Computed values

Sc2Sr3O6 (I4/mmm), (001) biaxial strain, ε = +1.2%
functional: SevenNet-l3i5 (machine-learned potential)
mean atomic volume: 15.7 Å3/atom

zirconium monogermanide (ZrGe) (Cmcm), (001) biaxial strain, ε = -1.5%
functional: r²SCAN
mean atomic volume: 18.5 Å3/atom

ordered Mo2.5W0.5Pt (C2/m)
functional: MACE-MPA-0 (machine-learned potential)
mean atomic volume: 15.7 Å3/atom

SrSc3Zn2 (P4/mmm)
functional: GGA-PBEsol
mean atomic volume: 23.1 Å3/atom

ordered In0.5Al0.5N (I-42d), -1.5% uniaxial strain parallel to [001]
functional: GGA-PBEsol
mean atomic volume: 12.6 Å3/atom

FrICl2 (R-3m)
functional: GGA-PBEsol
mean atomic volume: 35.5 Å3/atom

Cu3Al2Ge (R-3m)
functional: r2SCAN+SOC
mean atomic volume: 13.7 Å3/atom

AlSc2Rb3Sb3H3 (R3)
functional: GGA-PBEsol
mean atomic volume: 28.9 Å3/atom